First-principles data

crystal, space group, case, theory, remark, result
"TiN(100) from a bare start, with 8.4 N per nm² substituted, each by 2 O", -, "reaction N(surface) + O2(g) → 2 O(surface) + 1/2 N2(g), 0.71 nm² supercell", RPBE//r2SCAN+rVV10, "not checked against measurements; a rebuilt layer, which a real surface needn't reach", mean reaction energy between zero coverage and this coverage -5.85 eV
5-layer stack of WSe2 in AbA BcB CbC AcA CbC stacking, -, "site order: bottom to top, uppercase = anion", optB86b-vdW, not checked against measurements, unit-cell parameter frozen at the single-layer value 3.297 Å; areal binding energy per interlayer interface 24.98 meV Å⁻²; electrostatic potential offset between vacuum plateaus (top minus bottom) -50.7 mV; out-of-plane 2D polarization (positive upward) -0.449 pC/m
gas-phase addition reaction of RuO4 with SiH2Cl2 giving RuO3(SiH2ClO)Cl, -, -, PBE0-D3(BJ)//ωB97X-D3(BJ), not checked against measurements, enthalpy of the singlet transition state relative to the separated reactants at 298 K 108.0 kJ/mol
amorphous InGaZnO4 of low density (5.24 g/cm³), -, "In atom (with a share of the trapped electrons; neighbours O at 2.16, 2.17, 2.32 and 2.39 Å; nearest metal Ga at 2.64 Å; 2.59 Å from the defect) at an O vacancy holding one H (charge -1; as H on metal; the missing O was bonded to 2 Ga and 1 Zn; nearest metals Ga at 2.0 Å, Ga at 2.2 Å, In at 2.6 Å, Zn at 2.6 Å and Ga at 3.3 Å)", HSE06 on r2SCAN geometries, "such values missed their lab check, which had only other elements; a learned potential made the glass; it may ionize in a larger cell; metals trap two of the electrons, and in HSE06 such forms are almost never as stable as charge +1", indium-115 quadrupolar coupling C_Q -271 MHz; ηQ 0.61
reaction Cu(dmap)2* → Cu(CH3N(CH3)CH2C(CH3)O)(dmap)* + H* on Al-terminated θ-CuAl2(001) precovered with 1.1 dmap per nm², -, "1.83 nm² cell, dmap: 1-dimethylamino-2-propoxide", RPBE//rev-vdW-DF2, the surface itself rearranges; it binds differently on the clean surface, "TS energy shift, covered minus clean surface, gas-referenced 1.18 eV"
gas-phase dissociative electron attachment e⁻ + Ru(dmae) → Ru + dmae⁻, -, dmae: 2-dimethylaminoethoxo, PBE0-D3(BJ)//ωB97X-D3(BJ), not checked against measurements; a ground state's spin is unsure; an atom's spin-orbit lowering may be too small, minimum energy thermochemically required for the reaction at 0 K 1.37 eV
gas-phase dissociation ZnMeCl → ZnCl + CH3, -, -, ωB97M-V//ωB97X-D3(BJ), not checked against measurements, energy required to break the bond at T = 0 K 3.23 eV
gaseous HfCl4(SMe2), -, -, PBE0-D3(BJ), -, "coordination bond length Hf-Cl, central atom to ligand 2.329 Å; coordination bond length Hf-S, central atom to ligand 2.782 Å; IAO net atomic charge on the central hafnium atom 1.17 e; Bader charge of the central Hf atom 2.44 e"
Mg-Si co-doped wurtzite GaN with 4.17% Mg and 4.17% Si on the cation sites, -, "fully relaxed, single Ga44Mg2Si2N48 SQS", HSE06 hybrid DFT, this method missed its lab check, calculated E_gap (counting any defect levels) 3.27 eV
beta-Si3N4, P63/m, "Ir on Si's site, in its lowest form at each charge", HSE06 hybrid DFT, the spin is unsure; the supercell may bias an open shell's anisotropy; not checked against measurements, "CTL (0/-1) referenced to the valence band edge, cell volume changed hydrostatically by -1.5% 2.815 eV; CTL (0/-1) referenced to the valence band edge, cell volume changed hydrostatically by +1.5% 2.702 eV; Fermi level above EV at which the stable charge state changes between 0 and -1, with -2% biaxial strain in the (001) plane 2.755 eV; Fermi level above EV at which the stable charge state changes between 0 and -1, with +2% biaxial strain in the (001) plane 2.696 eV; (0/-1) charge transition level above the VBM at -1% strain under uniaxial stress along [100], most favorable defect orientation 2.753 eV; (0/-1) charge transition level above the VBM at +1% strain under uniaxial stress along [100], most favorable defect orientation 2.744 eV"
Mo, Im-3m, "free-standing [110] nanowire (d = 1.27 nm), 36 atoms per unit cell", r2SCAN meta-GGA, this method missed its lab check on elements' work functions, electron work function 3.87 eV
dissociation of adsorbed BHF into adsorbed BH and F on W(110), -, -, rev-vdW-DF2, not checked against measurements, reaction energy with each species adsorbed separately 0.14 eV